compound	space group	method	remark	TiAu–HfAu mixing energy (Pmma endmembers as reference) [meV atom⁻¹]
Hf3TiAu4	Fmm2	HSE06	doubtful: the cell and its end members may not have kept one structure	-72.52